Within r2SCAN+rVV10 with HSE06 band edges, a film of potassium chloride (100) on SrCuAs(10-10) is found to have a VBO (KCl − SrCuAs) of -6.00 eV and a CBO (KCl − SrCuAs) of 0.0705 eV.
Within r2SCAN+rVV10 with HSE06 band edges, a film of cubic gallium nitride (110) on lead iodide (0001) [4H polytype] is found to have a VBO (GaN − PbI2) of 0.159 eV and a CBO (GaN − PbI2) of 0.964 eV.
a film of barium fluoride (110) on tribarium silicate (112) was studied in r2SCAN+rVV10 with HSE06 band edges, where its VBO (BaF2 − Ba3SiO5) equals -3.95 eV and its CBO (BaF2 − Ba3SiO5) equals -0.0505 eV.
Within r2SCAN+rVV10 with HSE06 band edges, a film of SnSb2Te4(0001) on hexagonal cadmium sulfide (11-20) is found to have a VBO (SnSb2Te4 − CdS) of 1.65 eV and a CBO (SnSb2Te4 − CdS) of -0.322 eV.
Pnma Cs2S(101) on R3m Sb2TeSe2(0001) was studied in r2SCAN+rVV10 with HSE06 band edges, where its VBO (Cs2S − Sb2TeSe2) equals 0.534 eV and its CBO (Cs2S − Sb2TeSe2) equals 3.25 eV.
Within r2SCAN+rVV10 with HSE06 band edges, a film of bismuth oxybromide (001) on tin dioxide (100) is found to have a VBO (BiOBr − SnO2) of 1.38 eV and a CBO (BiOBr − SnO2) of 1.32 eV.
Within r2SCAN+rVV10 with HSE06 band edges, P63/mmc MoS2(0001) on R-3m NaN3(11-20) is found to have a VBO (MoS2 − NaN3) of 0.0651 eV and a CBO (MoS2 − NaN3) of -3.72 eV.
a film of SnSb2Te4(0001) on ferroelectric orthorhombic zirconia(100) was studied in r2SCAN+rVV10 with HSE06 band edges, where its VBO (SnSb2Te4 − ZrO2) equals 3.44 eV and its CBO (SnSb2Te4 − ZrO2) equals -1.84 eV.
a film of gallium antimonide (100) on mercuric fluoride (100) was studied in r2SCAN+rVV10 with HSE06 band edges, where its VBO (GaSb − HgF2) equals 2.15 eV and its CBO (GaSb − HgF2) equals 0.278 eV.
a film of CsAuCl3(100) on tetragonal zirconia(001), lattice match 2 was studied in r2SCAN+rVV10 with HSE06 band edges, where its VBO (CsAuCl3 − ZrO2) equals 1.81 eV and its CBO (CsAuCl3 − ZrO2) equals -3.04 eV.
Within r2SCAN+rVV10 with HSE06 band edges, Fm-3m BaTe(100) on P63mc ZnO(10-10) is found to have a VBO (BaTe − ZnO) of 1.59 eV and a CBO (BaTe − ZnO) of 1.11 eV.
P-3m1 Sm2O2S(0001) on R-3m RbLaO2(0001), fit 3 was studied in r2SCAN+rVV10 with HSE06 band edges (remark: 4f levels left out), where its VBO (Sm2O2S − RbLaO2) equals -3.21 eV and its CBO (Sm2O2S − RbLaO2) equals -4.03 eV.
Within r2SCAN+rVV10 with HSE06 band edges, a film of tellurium(10-10) on scandium phosphate (100) is found to have a VBO (Te − ScPO4) of 3.84 eV and a CBO (Te − ScPO4) of -2.46 eV.
Within r2SCAN+rVV10 with HSE06 band edges, a film of strontium titanate (100) on lanthanum copper oxysulfide (102) is found to have a VBO (SrTiO3 − LaCuOS) of -1.91 eV and a CBO (SrTiO3 − LaCuOS) of -1.43 eV.
Within r2SCAN+rVV10 with HSE06 band edges, a film of aluminum arsenide (110) on tin selenide (100) (Pnma) is found to have a VBO (AlAs − SnSe) of -0.457 eV and a CBO (AlAs − SnSe) of 0.540 eV.
Within r2SCAN+rVV10 with HSE06 band edges, a film of strontium telluride (100) on monoclinic hafnium oxide (11-1) is found to have a VBO (SrTe − HfO2) of 2.98 eV and a CBO (SrTe − HfO2) of -0.489 eV.
a film of rhombohedral lanthanum aluminate (11-20) on calcium molybdate (001), lattice match 2 was studied in r2SCAN+rVV10 with HSE06 band edges, where its VBO (LaAlO3 − CaMoO4) equals 1.40 eV and its CBO (LaAlO3 − CaMoO4) equals 1.82 eV.
Within r2SCAN+rVV10 with HSE06 band edges, a film of gadolinium scandate (001) on copper indium sulfide (110), lattice match 2 (remark: 4f levels left out) is found to have a VBO (GdScO3 − CuInS2) of -1.62 eV and a CBO (GdScO3 − CuInS2) of 3.47 eV.
Within r2SCAN+rVV10 with HSE06 band edges, Pm-3m Mg3NF3(100) on P63/mmc BN(0001) is found to have a VBO (Mg3NF3 − BN) of 0.0419 eV and a CBO (Mg3NF3 − BN) of 0.00746 eV.
Within r2SCAN+rVV10 with HSE06 band edges, Fm-3m Mg2Si(111) on P-4m2 Ga2AsP(100) [zincblende (110)] is found to have a VBO (Mg2Si − Ga2AsP) of 0.289 eV and a CBO (Mg2Si − Ga2AsP) of -0.933 eV.
Within r2SCAN+rVV10 with HSE06 band edges, Pnnm FeP2(001) on P3221 SiO2(10-10), fit 2 is found to have a VBO (FeP2 − SiO2) of 4.47 eV and a CBO (FeP2 − SiO2) of -1.78 eV.
a film of cesium azide (112) on monoclinic gallium oxide (100) was studied in r2SCAN+rVV10 with HSE06 band edges, where its VBO (CsN3 − Ga2O3) equals 0.638 eV and its CBO (CsN3 − Ga2O3) equals 1.87 eV.
Within r2SCAN+rVV10 with HSE06 band edges, a film of copper selenophosphate (010) on RbLaO2(0001) is found to have a VBO (Cu3PSe4 − RbLaO2) of -0.216 eV and a CBO (Cu3PSe4 − RbLaO2) of -3.89 eV.
Within r2SCAN+rVV10 with HSE06 band edges, a film of calcium fluoride (111) on calcium orthostannate (010) is found to have a VBO (CaF2 − Ca2SnO4) of -2.72 eV and a CBO (CaF2 − Ca2SnO4) of 2.30 eV.
a film of ditellurium pentoxide (100) on rhombohedral alumina(0001), lattice match 3 was studied in r2SCAN+rVV10 with HSE06 band edges, where its VBO (Te2O5 − Al2O3) equals -0.0981 eV and its CBO (Te2O5 − Al2O3) equals -4.96 eV.
Within r2SCAN+rVV10 with HSE06 band edges, F-43m BN(100) on Cmcm Ca3VN3(100) is found to have a VBO (BN − Ca3VN3) of -0.398 eV and a CBO (BN − Ca3VN3) of 3.49 eV.
a film of rubidium hexachloroplatinate (110) on barium stannate (110) was studied in r2SCAN+rVV10 with HSE06 band edges, where its VBO (Rb2PtCl6 − BaSnO3) equals -0.519 eV and its CBO (Rb2PtCl6 − BaSnO3) equals -0.0885 eV.
Fm-3m KF(100) on Fd-3m Ge(100) was studied in r2SCAN+rVV10 with HSE06 band edges, where its VBO (KF − Ge) equals -5.27 eV and its CBO (KF − Ge) equals 2.46 eV.
Within r2SCAN+rVV10 with HSE06 band edges, Fm-3m KBr(100) on Pm-3m BaSnO3(100) is found to have a VBO (KBr − BaSnO3) of -0.292 eV and a CBO (KBr − BaSnO3) of 2.64 eV.
a film of tin selenide (100) (Pnma) on neodymium oxysulfide (0001) was studied in r2SCAN+rVV10 with HSE06 band edges (remark: 4f levels left out), where its VBO (SnSe − Nd2O2S) equals 1.54 eV and its CBO (SnSe − Nd2O2S) equals -1.37 eV.
Within r2SCAN+rVV10 with HSE06 band edges, a film of Na2HgO2(110) on silver indium sulfide (110) is found to have a VBO (Na2HgO2 − AgInS2) of -1.32 eV and a CBO (Na2HgO2 − AgInS2) of 0.0212 eV.
a film of gold(I) bromide (001) on tetragonal barium titanate (100) was studied in r2SCAN+rVV10 with HSE06 band edges, where its VBO (AuBr − BaTiO3) equals -0.611 eV and its CBO (AuBr − BaTiO3) equals -1.39 eV.